Simulation summary

Task: estimate the ωB97M-V/SMD//B3LYP-D4 with no outer waters and a literature proton hydration energy result for the loss of H⁺ from [Ga(HO2)(H2O)5]²⁺ to form [Ga(HO2)(OH)(H2O)4]⁺ in aqueous solution (ligand, in any protonation state: peroxide) (remark: this method missed its lab check; the method's mean absolute error on like measurements is 4.1 log units).
Answer: acidity constant pK_a at 25 °C -2.0 and standard-state reaction Gibbs free energy (25 °C) -11.2 kJ mol⁻¹

Q: What does PBE0-D3(BJ)/SMD//B3LYP-D4 with 12 explicit outer waters give for the loss of H⁺ from [MoO(OH)(H2O)4]²⁺ to form [MoO(OH)2(H2O)3]⁺ in aqueous solution (remark: the same calculation in ωB97M-V/SMD missed its lab check; the method's mean absolute error on like measurements is 2.2 log units)?
A: The acidity constant pK_a at 25 °C is -1.4.

Task: estimate the ωB97M-V/SMD//B3LYP-D4 with 12 explicit outer waters result for the aqueous ionization of [In(C4H4O6)(H2O)4]⁺ to [In(C4H4O6)(OH)(H2O)2] and H⁺ accompanied by H2O loss (ligand, in any protonation state: L-tartrate) (remark: this method missed its lab check; the method's mean absolute error on like measurements is 1.6 log units).
Answer: acidity constant pK_a at 25 °C 2.5 and standard-state reaction Gibbs free energy (25 °C) 14.0 kJ mol⁻¹

Q: What does ωB97M-V/SMD//B3LYP-D4 with 12 explicit outer waters give for the formation of neutral [MgF(OH)(H2O)4] and H⁺ from the [MgF(H2O)5]⁺ cation in water (remark: this method missed its lab check; the method's mean absolute error on like measurements is 1.6 log units)?
A: The acidity constant pK_a at 25 °C is 9.6 and the standard-state reaction Gibbs free energy (25 °C) is 54.7 kJ mol⁻¹.

Task: estimate the LC-ωPBE-D3(BJ)/SMD//B3LYP-D4 with no outer waters and a literature proton hydration energy result for the aqueous equilibrium H2SO3 ⇌ HSO3⁻ + H⁺ (ligand, in any protonation state: sulfite) (remark: the same calculation in ωB97M-V/SMD missed its lab check; the method's mean absolute error on like measurements is 3.8 log units).
Answer: acidity constant pK_a at 25 °C 0.0